{"formula": "orthorhombic Cd4Hg2SeSTe4", "sg": "C222, no. 21", "xc": "DFT (r2SCAN)", "mean atomic volume [Å3/atom]": 32.5}